First-principles data

Crystal, Functional, Remark, Result
In₀.₆₈₇₅Al₀.₃₁₂₅As/In₀.₆₂₅Al₀.₃₇₅P (substrate: InP(001)), HSE06+SOC, -, electron barrier from the first layer into the second 0.537 eV; hole barrier from the first layer into the second 0.397 eV; calculated first layer's gap 1.003 eV; calculated second layer's gap 1.937 eV
InAs₀.₈₁₂₅P₀.₁₈₇₅/In₀.₀₆₂₅Al₀.₃₁₂₅Ga₀.₆₂₅Sb (substrate: GaSb(001)), HSE06+SOC, -, electron barrier from the first layer into the second 1.057 eV; hole barrier from the first layer into the second -0.505 eV; calculated first layer's gap 0.393 eV; calculated second layer's gap 0.945 eV
SrHfO₃/PbSn₀.₅Ti₀.₅O₃ (substrate: Sr₀.₅Pb₀.₅Zr₀.₇₅Hf₀.₂₅O₃(001)), a dielectric-dependent hybrid+SOC, this method failed a lab check: barrier for electrons, electron barrier from the first layer into the second -2.317 eV
In₀.₅₆₂₅Ga₀.₄₃₇₅P/In₀.₂₅Ga₀.₇₅P (substrate: GaAs(001)), HSE06+SOC, -, electron barrier from the first layer into the second 0.140 eV; hole barrier from the first layer into the second -0.056 eV; calculated first layer's gap 1.835 eV; calculated second layer's gap 1.919 eV
GaSb/GaAs0.4375Sb0.5625 on GaSb(001), HSE06+SOC, -, electron barrier from the first layer into the second -0.414 eV; hole barrier from the first layer into the second 0.058 eV; calculated first layer's gap 0.589 eV; calculated second layer's gap 0.234 eV
Zn₀.₀₆₂₅Cd₀.₉₃₇₅S/Hg₀.₃₇₅Mg₀.₆₂₅S (substrate: InP(001)), HSE06+SOC, -, electron barrier from the first layer into the second 0.110 eV; hole barrier from the first layer into the second 0.061 eV; calculated first layer's gap 2.104 eV; calculated second layer's gap 2.276 eV
BaZrO₃/Ba₀.₅Pb₀.₅HfO₃ (substrate: SrZr₀.₅Hf₀.₅O₃(001)), a dielectric-dependent hybrid+SOC, this method failed a lab check: barrier for electrons, electron barrier from the first layer into the second -0.075 eV
GaAs₀.₇₅Sb₀.₂₅/AlAs (substrate: GaAs₀.₇₅Sb₀.₂₅(001)), HSE06+SOC, -, electron barrier from the first layer into the second 0.182 eV; hole barrier from the first layer into the second 0.788 eV; calculated first layer's gap 0.863 eV; calculated second layer's gap 1.832 eV
AlAs₀.₄₃₇₅Sb₀.₅₆₂₅/In₀.₁₈₇₅Al₀.₈₁₂₅As (substrate: AlAs₀.₄₃₇₅Sb₀.₅₆₂₅(001)), HSE06+SOC, -, electron barrier from the first layer into the second -0.163 eV; hole barrier from the first layer into the second 0.301 eV; calculated first layer's gap 1.515 eV; calculated second layer's gap 1.654 eV
In₀.₅Ga₀.₅P/GaP₀.₈₇₅Sb₀.₁₂₅ (substrate: GaP₀.₉₃₇₅Sb₀.₀₆₂₅(001)), HSE06+SOC, -, electron barrier from the first layer into the second 0.003 eV; hole barrier from the first layer into the second -0.239 eV; calculated first layer's gap 1.978 eV; calculated second layer's gap 1.742 eV
Zn₀.₁₂₅Cd₀.₈₇₅Te/Cd₀.₄₃₇₅Mg₀.₅₆₂₅Te (substrate: CdTe(001)), HSE06+SOC, -, electron barrier from the first layer into the second 0.473 eV; hole barrier from the first layer into the second 0.395 eV; calculated first layer's gap 1.270 eV; calculated second layer's gap 2.139 eV
InAs₀.₁₈₇₅P₀.₃₁₂₅Sb₀.₅/In₀.₃₁₂₅Al₀.₁₈₇₅Ga₀.₅As₀.₄₃₇₅Sb₀.₅₆₂₅ (substrate: GaSb(001)), HSE06+SOC, -, electron barrier from the first layer into the second 0.196 eV; hole barrier from the first layer into the second 0.028 eV; calculated first layer's gap 0.325 eV; calculated second layer's gap 0.549 eV
Hg₀.₀₆₂₅Cd₀.₉₃₇₅S/Cd₀.₁₈₇₅Mg₀.₈₁₂₅Se (substrate: InP(001)), HSE06+SOC, -, electron barrier from the first layer into the second 0.986 eV; hole barrier from the first layer into the second 0.064 eV; calculated first layer's gap 1.961 eV; calculated second layer's gap 3.011 eV
In₀.₀₆₂₅Ga₀.₉₃₇₅Sb/InAs (substrate: InAs(001)), HSE06+SOC, -, electron barrier from the first layer into the second -0.845 eV; hole barrier from the first layer into the second 0.628 eV; calculated first layer's gap 0.516 eV; calculated second layer's gap 0.300 eV
In₀.₈₇₅Al₀.₁₂₅Sb/In₀.₂₅Al₀.₃₁₂₅Ga₀.₄₃₇₅Sb (substrate: In₀.₆₂₅Ga₀.₃₇₅Sb(001)), HSE06+SOC, -, electron barrier from the first layer into the second 0.121 eV; hole barrier from the first layer into the second 0.057 eV; calculated first layer's gap 0.335 eV; calculated second layer's gap 0.514 eV
InSb/In0.75Al0.25Sb on InSb(001), HSE06+SOC, -, electron barrier from the first layer into the second 0.255 eV; hole barrier from the first layer into the second 0.055 eV; calculated first layer's gap 0.077 eV; calculated second layer's gap 0.387 eV